ZnAlBS4 in I-4, tetragonal by r²SCAN => ω_LO,max 681 1/cm
Sn(SeO3)2 in Pa-3 by r²SCAN => ω_LO,max 867 1/cm
SrIr2P2 in P3221, trigonal by r²SCAN => ω_LO,max 492 1/cm
marcasite-type FeP2 in Pnnm by r²SCAN => ω_LO,max 498 1/cm
SrMg2WN4 in Pmn21, orthorhombic by r²SCAN => ω_LO,max 935 1/cm
ScSb3Te6 in R-3m, rhombohedral by r²SCAN and r²SCAN+rVV10 => ω_LO,max 205 1/cm
BaCl2·H2O in Pnma, orthorhombic by r²SCAN => ω_LO,max 3749 1/cm
beta-BiBO in P21/c, monoclinic by r²SCAN => ω_LO,max 1453 1/cm
FeIn2SbO7 in Imma, orthorhombic by r²SCAN+U and HSE06 => ω_LO,max 864 1/cm
Mn2FeGaO6 in P1, triclinic by r²SCAN+U and HSE06 => ω_LO,max 727 1/cm
Nd3AgSiS7 in P63, hexagonal by r²SCAN => ω_LO,max 565 1/cm
MgNiGeO4 in Imma, orthorhombic by r²SCAN+U and HSE06 => ω_LO,max 797 1/cm
Ca2GaIrO6 in C2/m, monoclinic by PBEsol+U => ω_LO,max 710 1/cm
Ho2SiO4S in Pbcm by r²SCAN => ω_LO,max 1022 1/cm
δ1-lithium zinc orthophosphate by r²SCAN => ω_LO,max 1152 1/cm
ordered ZnSn0.5Ge0.5As2 in I-4, tetragonal by r²SCAN => ω_LO,max 268 1/cm
dilithium peroxide in P-6m2, hexagonal by r²SCAN => ω_LO,max 715 1/cm
BaPtV2O8 in C2/m, monoclinic by r²SCAN => ω_LO,max 958 1/cm
In2Te2S in I41md, tetragonal by r²SCAN and r²SCAN+rVV10 => ω_LO,max 350 1/cm
CsMgPO4·6H2O in P63mc by r²SCAN and r²SCAN+rVV10 (remark: has imaginary modes) => ω_LO,max 3355 1/cm
MgV3O8 in C2/c by r²SCAN+U and HSE06 => ω_LO,max 1062 1/cm
Ba2Cu2O5 in Pna21, orthorhombic by r²SCAN => ω_LO,max 683 1/cm
NiMn2O8 in P-3, trigonal by r²SCAN+U+rVV10 and HSE06 => ω_LO,max 1068 1/cm
germanium oxide in Pna21, orthorhombic by r²SCAN => ω_LO,max 965 1/cm
AuV2O6 in P-1, triclinic by r²SCAN+U and HSE06 => ω_LO,max 952 1/cm
KZnSb in P-6m2 by r²SCAN and r²SCAN+rVV10 => ω_LO,max 231 1/cm
knorringite (Mg3Cr2Si3O12) by r²SCAN+U and HSE06 => ω_LO,max 1030 1/cm
SrMgNiH4 in P213, cubic by r²SCAN => ω_LO,max 1603 1/cm
NiMn4O8 in C2/m by r²SCAN+U and HSE06 => ω_LO,max 723 1/cm
olivine-type Mg2GeS4 by r²SCAN => ω_LO,max 452 1/cm
ordered In1.5Al0.5O3 in R-3, rhombohedral by r²SCAN => ω_LO,max 685 1/cm
CuIn5Se8 in P-42m, tetragonal by r²SCAN and r²SCAN+rVV10 => ω_LO,max 236 1/cm